Computed values

r2SCAN predicts that a 2D form of ordered GeSe0.5S0.5 (remark: doubtful: it includes the strain energy of another functional's geometry) has a mixing enthalpy ΔH_mix with respect to GeSe and GeS in the same 2D structure of 2.600 meV/atom.

HSE06 predicts that a 2D form of ordered GeSe0.75S0.25 (remark: doubtful: it includes the strain energy of another functional's geometry) has a mixing enthalpy ΔH_mix with respect to GeSe and GeS in the same 2D structure of 9.669 meV/atom.